Simulation summary

The reaction Si-O + HCl → Si-Cl + H-O of one molecule with one Si-O bond in Si2N2O (amorphous) (single typical site: bond length 1.63 Å, Si under attack with 2 O and 2 N neighbors, departing O with 2 Si neighbors and a bond angle of 135°) was studied in r2SCAN on r2SCAN+rVV10 geometries (remark: the same calculation in r2SCAN+rVV10 missed its lab check on reaction energies; a learned potential made the glass; the molecule splits at another bond first), where its energy change on reaction, starting from the free gas and the gas-free glass (negative when favoured) equals 1.86 eV.